Calculated properties

monoclinic Ba₆Sc₂Al₄O₁₅ (P2/c, no. 13) | DFT-r2SCAN | distance to the next valence band: 0.00 eV
monoclinic La₄SnAs₂Te (P2/m, no. 10), 119Sn Mössbauer parameters | r2SCAN+rVV10 | isomer shift against CaSnO3 or SnO2 (Sn): 2.07 mm/s | quadrupole splitting (Sn): -0.75 mm/s | field gradient Vzz (Sn): 8.79 ×10²¹ V/m² | field gradient's asymmetry (Sn): 0.42
BaCaCuGe3 (Fmmm) | DFT-r2SCAN | absorption of a small sphere in water (400 to 700 nm): 13 μm²/μm³ | absorption of a small sphere in water (700 to 1350 nm): 4.6 μm²/μm³
CuPtF6 (P-1) | DFT-r2SCAN | nearest neighbours (Cu–F): 1.90 Å | nearest neighbours (Pt–F): 1.95 Å